Simulation summary

crystal	space group	system	method	remark	result
Ga2Al3As5	Imm2	-	r2SCAN	-	isotropic shear modulus μ (Hill approximation) 46.09 GPa; Young's modulus (Voigt–Reuss–Hill average) 114.8 GPa; Hill-averaged Poisson ratio 0.245; estimated Vickers hardness (empirical correlation) 6.960 GPa; longitudinal sound velocity v_l (polycrystalline) 5.618 km s⁻¹
TaNb₂Au₆	#166	under an applied pressure of 6 GPa	PBEsol	without LO-TO splitting	highest optical phonon frequency at Γ 203 cm^-1